Calculated properties

Formula & Symmetry & System & Theory & Result \\
\hline
CaAg2Te2 & P-3m1 & temperature: 300 & Boltzmann equation in PBEsol & mean width of the phonons, as a share of their frequency, at 300 K by the Boltzmann equation in PBEsol 21.13 % \\
MgHg2Se3 & Imm2 & temperature: 300 & Boltzmann equation in PBEsol & mean width of the phonons, as a share of their frequency, at 300 K by the Boltzmann equation in PBEsol 5.20 %; share of the lattice thermal conductivity that is tunnelling between modes at 300 K by the Boltzmann equation in PBEsol 8.09 % \\
Hg4TeSe2S & I-42m & temperature: 300 & Boltzmann equation in PBEsol & mean width of the phonons, as a share of their frequency, at 300 K by the Boltzmann equation in PBEsol 5.88 %; share of the lattice thermal conductivity that is tunnelling between modes at 300 K by the Boltzmann equation in PBEsol 11.33 % \\
YMoO3 & Pnma & temperature: 300 & Boltzmann equation in PBEsol & mean width of the phonons, as a share of their frequency, at 300 K by the Boltzmann equation in PBEsol 4.53 %; share of the lattice thermal conductivity that is tunnelling between modes at 300 K by the Boltzmann equation in PBEsol 19.46 % \\
Cd3MnTe4 & I-42m & temperature: 300 & Boltzmann equation in PBEsol & mean width of the phonons, as a share of their frequency, at 300 K by the Boltzmann equation in PBEsol 2.17 %; share of the lattice thermal conductivity that is tunnelling between modes at 300 K by the Boltzmann equation in PBEsol 1.90 % \\
ZnMnGa4S8 & P-4 & temperature: 300 & Boltzmann equation in PBEsol & mean width of the phonons, as a share of their frequency, at 300 K by the Boltzmann equation in PBEsol 1.00 %; share of the lattice thermal conductivity that is tunnelling between modes at 300 K by the Boltzmann equation in PBEsol 1.00 % \\
BaHo2NiO5 & Immm & temperature: 300 & Boltzmann equation in PBEsol & mean width of the phonons, as a share of their frequency, at 300 K by the Boltzmann equation in PBEsol 5.66 %; share of the lattice thermal conductivity that is tunnelling between modes at 300 K by the Boltzmann equation in PBEsol 15.16 % \\
BaV3O8 & P21/m & temperature: 300, grain: 50 & Boltzmann equation in PBEsol & mean width of the phonons, as a share of their frequency, at 300 K by the Boltzmann equation in PBEsol 6.93 %; share of the lattice thermal conductivity that is tunnelling between modes at 300 K by the Boltzmann equation in PBEsol 49.58 % \\
GdScO3 & P63cm & temperature: 300, grain: 20 & Boltzmann equation in PBEsol & mean width of the phonons, as a share of their frequency, at 300 K by the Boltzmann equation in PBEsol 1.72 %; share of the lattice thermal conductivity that is tunnelling between modes at 300 K by the Boltzmann equation in PBEsol 5.84 % \\
Ag2ZnSiTe4 & I-42m & temperature: 300 & Boltzmann equation in PBEsol & mean width of the phonons, as a share of their frequency, at 300 K by the Boltzmann equation in PBEsol 3.46 %; share of the lattice thermal conductivity that is tunnelling between modes at 300 K by the Boltzmann equation in PBEsol 5.97 % \\
CaScO(BO3) & Pnma & temperature: 300 & Boltzmann equation in PBEsol & mean width of the phonons, as a share of their frequency, at 300 K by the Boltzmann equation in PBEsol 8.66 % \\
CuCdAuSiTe4 & I-4 & temperature: 300 & Boltzmann equation in PBEsol & mean width of the phonons, as a share of their frequency, at 300 K by the Boltzmann equation in PBEsol 4.12 %; share of the lattice thermal conductivity that is tunnelling between modes at 300 K by the Boltzmann equation in PBEsol 8.16 % \\
Ca3ZnO4 & Cm & temperature: 300 & Boltzmann equation in PBEsol & mean width of the phonons, as a share of their frequency, at 300 K by the Boltzmann equation in PBEsol 8.10 % \\
double perovskite Ba2MnWO6 & - & temperature: 300 & Boltzmann equation in PBEsol & mean width of the phonons, as a share of their frequency, at 300 K by the Boltzmann equation in PBEsol 4.95 %; share of the lattice thermal conductivity that is tunnelling between modes at 300 K by the Boltzmann equation in PBEsol 18.49 % \\
BaGa12O19 & P63mc & temperature: 300 & Boltzmann equation in PBEsol & mean width of the phonons, as a share of their frequency, at 300 K by the Boltzmann equation in PBEsol 3.36 %; share of the lattice thermal conductivity that is tunnelling between modes at 300 K by the Boltzmann equation in PBEsol 24.19 % \\
MgVO3 & Cmcm & temperature: 300 & Boltzmann equation in PBEsol & mean width of the phonons, as a share of their frequency, at 300 K by the Boltzmann equation in PBEsol 1.91 %; share of the lattice thermal conductivity that is tunnelling between modes at 300 K by the Boltzmann equation in PBEsol 3.16 % \\